Simulation summary

When a neutral Sn vacancy (V_Sn) (site 3 of 4) in Ba2 Ga3 Sn5 (space group #115) (30-atom cell) is calculated with HISS, the DOS within ~0.4 eV of EF is 0.352 states/eV per atom.